Formula  Case  Theory  Remark  Anharmonic wavenumber (Morse estimate) [cm-1]
α-cristobalite SiO$_2$(101) surface with 4.9 single silanol groups per nm²  band of the O-H stretch of hydrogen-bonded OH bonded to Hf and Si (one mode per cell) at the reacting site after the step O-HfCl3* + H2O2 → O-HfCl2(OOH)* + HCl (earlier: HfCl4 binds at O-H and loses Cl as HCl), cell area 1.6 nm²  r2SCAN+rVV10  such values missed their lab check in r2SCAN+rVV10; the product may have lower forms; rough for a hydrogen-bonded group  3280
NH$_2$/NH-terminated β-Si$_3$N$_4$(0001) (6.0 NH$_2$ nm⁻², 6.0 NH nm⁻²)  band of the antisymmetric N-H stretch of hydrogen-bonded NH2 bonded to Si (mixed with the antisymmetric N-H stretch of weakly hydrogen-bonded NH2 bonded to Si; one mode per cell) at the reacting site after the step Ru(dmbd)(CO)3 → Ru(dmbd)(CO)2* + CO (dmbd = 2,3-dimethylbutadiene), cell area 1.5 nm²  r2SCAN+rVV10  such values missed their lab check in r2SCAN+rVV10; the product may have lower forms; rough for a hydrogen-bonded group  3474
hydroxylated α-Al$_2$O$_3$(0001) slab bearing 15.3 bridging OH per square nanometer of surface  band of the O-H stretch of hydrogen-bonded OH bonded to two Al (the lower in wavenumber of 2 such; one mode per cell) at the reacting site before the step O-H* + O-HfCl3* → (O)2HfCl2* + HCl (earlier: HfCl4 binds at O-H and loses Cl as HCl), cell area 1.4 nm²  r2SCAN+rVV10  such values missed their lab check in r2SCAN+rVV10; rough for a hydrogen-bonded group  3402